First-principles data

At the ωB97M-V//r2SCAN+rVV10 level, the reaction O-[C3H9Si]* + AlMe3 → O-AlMe2* + [C3H9Si]Me (AlMe3 = trimethylaluminium) at a full inhibitor layer of (dimethylamino)trimethylsilane (bound by SiMe3(NMe2) + H* → SiC3H9* + C2H7N; 2.7 per nm²) on amorphous Al2O3 with 7.2×10¹⁴ OH/cm² (cell footprint 1.11 nm²) (remark: not checked against measurements; one patch of a glass that a learned potential made; the slab has a lower form) shows an apparent activation energy relative to the separated reactants of 0.44 eV, an Ea from the adsorbed state of 1.48 eV, a reaction energy to the adsorbed products, relative to the separated reactants of -0.63 eV and a ΔE_rxn (separated reactants → separated products) of 0.06 eV.
At the HSE06 level, Ag on Hf's site in monoclinic HfO2 (P21/c) (net spin 0 μB at charge -1 and 1 μB at charge -2) (remark: such energies were too low in their lab check) shows a vertical emission energy for radiative electron capture at charge state -1 of 2.36 eV and a Franck-Condon photoionization energy for electron release from charge -2 of 4.76 eV.
At the r2SCAN + Landauer transport level, the bcc Mo Σ13(510)[001] symmetric tilt GB with N solute (interstitial solute, areal density 1.32 nm⁻²) (remark: this method missed its lab check on pure metals' clean boundaries; may not be converged) shows an additional specific resistance due to the solute of 0.066 fΩ m², a specific resistance (resistance × area) of 0.654 fΩ m², a 1 − T̄ (T̄ = mean electron transmission probability) of 44.7 % and a ballistic Landauer conductance per unit area of 0.6827 ×10¹⁵ S/m².
According to ωB97M-V/SMD//B3LYP-D4, the aqueous reaction H2O + Al(OH)2(OAlF2(H2O))(H2O) → AlF2(OH)(H2O) + Al(OH)3(H2O) (undissociated molecules at 1 mol/L in pure water, no explicit solvent) (remark: checked against only a few measurements) has a ΔG_rxn at 25 °C of 35.0 kJ mol⁻¹ and a reaction energy (electronic, no ZPE or thermal corrections) of 63.4 kJ mol⁻¹.
At the rev-vdW-DF2//r2SCAN+rVV10 level, the reaction Zr* + 4 F* + 4 SiI4(g) → Zr vacancy + ZrI4(g) + 4 SiFI3(g) at a top Zr atom (originally bonded to 6 F) on ZrF4(100) in the β phase (simulation cell with a 1.54 nm² cross-section parallel to the surface) (remark: r2SCAN+rVV10 missed its lab check on which materials etch) shows an overall reaction energy, normalised to the number of atoms removed of 1.88 eV.
At the r2SCAN level, carbon (No. 227) (under equibiaxial tensile strain in the (100) plane, relaxed along the normal) shows a lowest phonon frequency at 20% biaxial strain (small-supercell wavevectors, translational modes excluded, negative if imaginary) of 12.15 THz.
At the r2SCAN+rVV10//rev-vdW-DF2 level, NO adlayer on the Al/Ir-terminated IrAl(110) surface (1.02 nm² of surface per periodic cell) (remark: not checked against measurements; at best metastable in rev-vdW-DF2; may be too high, as it was run without spin) shows a coverage-averaged adsorption energy at 13.7/nm², per adsorbate, negative when stable of -1.18 eV.
According to PBEsol on r2SCAN+rVV10 geometries, (Al_Hf, V_O) defect pair at the 180° domain wall parallel to (010) in the polar orthorhombic Pca2₁ phase of HfO2 (Pbca-like wall with tetragonal mode reversed and polar layers in registry, q = +1, defect pair at (0, 0, 0) and (-0.25, -0.25, -0.25) in the nonpolar parent cell, 3-fold coordinated O site, one pair per 53 Å² of wall, wall motion with O passing through the cation plane) (remark: not checked against measurements; the defect partly reverses its neighbours; the defect changes its form as the wall passes; a layer can be half reversed, so the wall's places are only nominal; uncorrected for its images' field, which can attract the wall) has a migration barrier for the domain-wall step through the defect, easier direction of 0.760 eV, a harder-direction activation barrier for a domain-wall step across the defect of 0.831 eV, a largest overall uphill energy for the domain wall to get past the defect, easier of the two directions of 1.038 eV and a highest overall energy barrier for domain-wall motion past the defect in the harder direction of 1.213 eV.
At the rev-vdW-DF2//r2SCAN+rVV10 level, the etch step H2O2(g) → H2O (near the surface, with no covalent bond to it) + O (on the site's own Si and its neighbour Si), with the surface's Si-Si (the named bond) parted (the first reaction of H2O2 near the Si-Si dimer bond of (*O)(*Si)(*SiH)SiH; O inserted in one of its back bonds) on Si(100) 2×1 with both atoms of every dimer bearing one H (simulation cell with a 1.18 nm² cross-section parallel to the surface) (remark: not checked against measurements) shows a pre-reaction adsorption energy, negative for a bound state of -0.31 eV and a ΔE from the separated reactants to the product of -5.47 eV.
According to RPBE, Ag grain boundary diffusion along the Σ9 (221)[1-10] symmetric tilt boundary in fcc Au (remark: the same calculation in r2SCAN missed its lab check; may depend on the cell's width) has an activation energy for migration of the Ag interstitial or interstitialcy along [1-10] of 0.42 eV.
According to r2SCAN, a Ga atom (bonded to 4 O; to 5 O without the defect; 2.29 Å from the defect) at an O vacancy (charge 0; the missing O was bonded to 1 In and 3 Ga; nearest metals Ga at 1.8 Å, Ga at 2.3 Å, Ga at 2.3 Å, In at 2.4 Å and Ga at 3.6 Å) in am-InGaZnO4 (remark: not checked against measurements; a learned potential made the glass; it may ionize in a larger cell; with the core hole its sign may differ) has an initial-state Ga 1s core-level binding energy shift relative to the Ga average in the defect-free film of 0.32 eV and an initial-state ΔBE(Ga 1s) vs. the same atom without the defect of 0.24 eV.
At the HSE06 level, the v_As defect in zinc-blende gallium monoarsenide (global-minimum configuration found for each charge state) shows a trap level Et − Ev (+1/-1) of 0.80 eV, a linear pressure coefficient of ε(+1/-1) − E_VBM of -59 meV/GPa and a pressure dependence of the (+1/-1) level depth below EC, d(EC − ET)/dP of 176 meV/GPa.